Computed values

## Ba2Ag2AsSb (P-6m2)
HSE06 results
electron band mass: 0.07 m_e

## monoclinic KMgSbBr₄Cl₂ (C2, monoclinic)
r2SCAN results
remark: doubtful
electron band mass: 1.21 m_e

## monoclinic Nb₂VO₆ (C2/m, monoclinic)
AK13 results
remark: doubtful
electron band mass: 1.29 m_e

## monoclinic SiGeS₂Se₂ (P2₁, monoclinic)
r2SCAN+D3(BJ) results
electron band mass: 0.90 m_e

## monoclinic GeBiSbTe₄ (Pm, monoclinic)
r2SCAN+rVV10 results
electron band mass: 0.21 m_e

## monoclinic HfZr₂S₃Se₃ (Cm, monoclinic), 2D slab, 2-layer slab
r2SCAN+D3(BJ) results
remark: doubtful
electron band mass: 0.47 m_e

## CaSb2F12 (C2), sheet, 2 layers
r2SCAN+D4 results
electron band mass: 0.92 m_e

## rhombohedral Y₂NiZnO₆ (R3̄, rhombohedral)
r2SCAN+rVV10 results
electron band mass: 2.30 m_e

## Ga4AlAsSb4 (Cm)
r2SCAN+D3(BJ)-ATM+SOC results
electron band mass: 0.03 m_e

## monoclinic Cd₂ZnSeSTe (Cm, monoclinic)
r2SCAN results
remark: doubtful: the gap is so narrow that the bands may be inverted
electron band mass: 0.09 m_e

## orthorhombic Sc₂NbVO₈ (Amm2, orthorhombic)
r2SCAN results
electron band mass: 1.51 m_e

## orthorhombic LuScS₂Br₂ (Pmm2, orthorhombic), 2D slab, 2-layer slab
HSE06+D3(BJ) results
electron band mass: 1.27 m_e

## monoclinic Mg₂ZnV₂O₈ (C2/m, monoclinic)
PBEsol results
remark: doubtful
electron band mass: 4.18 m_e

## BaSrTl4S4 (P2/m)
r2SCAN+rVV10 results
remark: doubtful
electron band mass: 0.50 m_e

## monoclinic InBiS (C2/m, monoclinic), 2D slab, 5-layer slab
r2SCAN+D3(BJ)+SOC results
electron band mass: 0.15 m_e

## monoclinic MgZn₂HgSe₂Te₂ (Pm, monoclinic)
TASK results
electron band mass: 0.14 m_e